Calculated properties

crystal	case	functional	remark	core-level Al 2p3/2 binding energy (from the vacuum level of the adsorbate-free surface, calibrated to one measured line) [eV]
hydroxylated α-Al2O3(0001) surface with 15.3 bridging OH groups per nm²	surface Al atom (bonded to 5 O; 1.3 Å below the adsorbate-free surface's top heavy atom) beside the adsorbed product of the step OH* + MeSO3H → O3SMe* + H2O, surface coverage 0.73 nm⁻²	r2SCAN ΔSCF on r2SCAN+rVV10 geometries	its lab check passed, but had no case like this; its calibration, in a metal, may not carry over; the product may have lower forms	78.05